First-principles data

crystal  symmetry  theory  result
NaLa2TlSeS3  Pm  hybrid DFT (HSE06)  direction-averaged hole mass m_h (harmonic mean) 0.356 m0; excess enthalpy over a mechanical mixture of P2/m NaLa2TlSe4 and P2/m NaLa2TlS4 4.024 meV atom⁻¹
B4PAs2Sb  Cm  TPSS  direction-averaged hole mass m_h (harmonic mean) 0.247 m0